GaAlF6 in R-3 by r²SCAN -> total magnetic moment per atom 0.0 μB per atom
TbLu₃Fe₄Si₈ in Pm by r²SCAN -> energy relative to competing phases 16 meV/atom, DOS at the Fermi level 0.33 per eV per atom
Gd3AlO in Pm-3m by r²SCAN -> total magnetic moment per atom 0.0 μB per atom
Pd2(SeO3)(TeO3) in Pm by r²SCAN+rVV10 -> volumetric mass density 5.65 g/cm^3, energy relative to competing phases 44 meV/atom, cohesion energy 3.87 eV per atom
Ni3Si5P in P3m1 by r²SCAN -> calculated VBM–CBM gap 0.0 eV
Ag3VS4 in I-42m by r²SCANh -> calculated smallest direct band-gap energy E$_{g}$,dir 1.55 eV, bandgap calculated with spin–orbit coupling (SOC) 1.03 eV, volumetric mass density 4.69 g/cm^3, energy relative to competing phases 18 meV/atom
Ba2Ca2Cu2Ga2O6SeS in Pmma by HSE06+D3 -> enthalpy of formation -2.1 eV per atom
CuAu-I ordered InGaAs2 in P-4m2 by r²SCAN -> high-frequency dielectric constant ε$_{∞}$ (r2SCAN) 12.61
monoclinic Nb$_{4}$Sc$_{4}$Ba$_{7}$RbO$_{24}$ in No. 8 by r²SCAN -> volume per atom 14 A^3/atom
cubic Pd$_{8}$H$_{7}$ in No. 225 by r²SCAN -> volume per atom 9 A^3/atom
monoclinic La$_{2}$Si$_{2}$O$_{7}$ in No. 12 by r²SCAN -> enthalpy of formation -3.4 eV per atom
monoclinic BiNa$_{2}$SbSe$_{4}$ in No. 10 by r²SCAN+rVV10 -> K$_{0}$ 42 GPa
tetragonal Au$_{3}$Sc in No. 139 by r²SCAN -> total magnetic moment per atom 0.0 μB per atom
Nd3YAl4O12 in R-3c, (10-14) surface by r²SCAN -> surface energy per unit area 1.7 J/m^2
tetragonal Al$_{4}$GeP$_{3}$(113) slab in No. 115 by PBEsol -> surface energy per unit area 0.9 J/m^2
cubic NbBaO$_{3}$ in No. 195 by r²SCAN (remark: the magnetic order is undecided) -> total magnetic moment per atom 0.0 μB per atom
rhombohedral InLaTe$_{2}$ in No. 166, neutral vacant tellurium site (Va$_{Te}$), μ_Te at the Te-rich limit by r²SCAN+rVV10 -> defect formation enthalpy ΔH$_{f}$ 3.9 eV
RbBa7Lu4Bi4O24 in P-43m by r²SCAN -> volumetric mass density 7.95 g/cm^3, energy relative to competing phases 20 meV/atom, cohesion energy 5.30 eV per atom, DOS at the Fermi level 0.49 per eV per atom
tetragonal OsV$_{4}$ in No. 131 by r²SCAN -> average energy of a set of vacancies 2.99 eV
orthorhombic Fe$_{3}$Ti$_{2}$Si in No. 71 by r²SCAN+rVV10 -> volume per atom 12 A^3/atom
tetragonal AlAuNi(001) slab in No. 129, spin-restricted by r²SCAN+rVV10 -> surface energy per unit area 1.4 J/m^2
tetragonal Ba$_{2}$Li$_{2}$KF$_{7}$ in No. 139 by r²SCAN+rVV10 -> shear modulus 28 GPa, E 73 GPa
orthorhombic CeTe$_{2}$O$_{6}$ in No. 60 by r²SCAN -> shear modulus 19 GPa, E 50 GPa
Rb4Sn2Te7 in C2 by HSE06 -> calculated VBM–CBM gap 1.7 eV